First-principles data

DFT-r2SCAN predicts that orthorhombic Na₂AgAs (space group #63) has an electron effective mass along [001] of 0.14 mₑ, an a-axis electron effective mass of 0.61 mₑ and an electron effective mass along [010] of 1.0 mₑ.
DFT-r2SCAN gives Cu3Ag (space group P-1) a V_zz(Ag) of 1.10 ×10²¹ V/m² and an EFG asymmetry parameter η at the Ag site of 0.26.
DFT-r2SCAN gives orthorhombic Ta₃Ru₄Sn (space group #47) a V_zz(Sn) of 5.99 ×10²¹ V/m² and an EFG asymmetry parameter η at the Sn site of 0.65.
r²SCAN+rVV10 predicts that C12H13Br2N3Pd (space group P-1) has a CBM effective mass of 3.50 mₑ.
DFT-r2SCAN predicts that tetragonal CaScPd₆ (space group #123) has a Pd–Pd nearest-neighbor distance of 2.78 Å, a nearest-neighbour Sc–Pd distance of 2.78 Å and a nearest-neighbour Ca–Pd distance of 2.86 Å.
DFT-r2SCAN gives L12 ErPt₃ a V_zz(Er) of 0.00 ×10²¹ V/m².
r²SCAN+rVV10 gives trigonal Tl₂SnTeO₆ (space group #163) a DOS effective mass m_d* of the conduction band of 3.6 mₑ, an effective DOS N_c (T = 300 K) of 1.7e+20 per cm³, an energy distance from the lowest conduction band to the next of 0.22 eV, a hole mass of 0.76 mₑ, a m_h* (DOS) of 0.75 mₑ and a 300 K effective density of valence-band states N_V of 1.6e+19 per cm³.
r²SCAN+rVV10 predicts that CuAuIn2Se4 (space group I-42m) has a nearest-neighbour Cu–Se distance of 2.39 Å, a nearest-neighbour Au–Se distance of 2.60 Å and a nearest-neighbour In–Se distance of 2.62 Å.
DFT-HSE06 predicts that SrGd2Al2O7 (space group I4/mmm) has a theoretical energy band gap of 5.24 eV.
DFT-r2SCAN gives tetragonal LaPd₂BiSb (space group #129) a theoretical energy band gap of 0.00 eV.
DFT-r2SCAN predicts that FePd8Au2 (space group C2/m) has a Fe 3d PDOS per atom integrated over occupied states of 6.3, an occupied Fe 3d band center relative to the Fermi level of -4.16 eV, a Pd 4d PDOS per atom integrated over occupied states of 9.3, an occupied Pd 4d band center relative to the Fermi level of -2.53 eV, an Au 5d PDOS per atom integrated over occupied states of 9.7 and an occupied Au 5d band center relative to the Fermi level of -4.09 eV.
DFT-r2SCAN gives monoclinic Hf₂CoGe₂ (space group #12) a 400–700 nm absorption cross section per volume of a sphere in water in the small-particle limit of 13 μm²/μm³ and a 700–1350 nm absorption cross section per volume of a sphere in water in the small-particle limit of 5.3 μm²/μm³.
DFT-r2SCAN predicts that monoclinic Na₂Zn₃F₈ (space group #12) has a m_h* (2° from c) of 3.8 mₑ, a hole effective mass along [010] of 6.5 mₑ and a hole effective mass at 2° from the normal to the bc plane of 30 mₑ.
r²SCAN+rVV10 gives monoclinic LiGeVTe₃ (space group #11) an average Bader volume of Li of 3.9 Å3, an average Bader volume of Ge of 21.3 Å3, an average Bader volume of V of 12.2 Å3 and an average Bader volume of Te of 38.1 Å3.
r²SCAN+rVV10 predicts that tetragonal LaCoB (space group #129) has a net magnetic moment μ of 0.13 Bohr magnetons per atom.
r²SCAN+U+rVV10 predicts that monoclinic CrSbF₁₀ (space group #14) has a net magnetization of 0.075 T.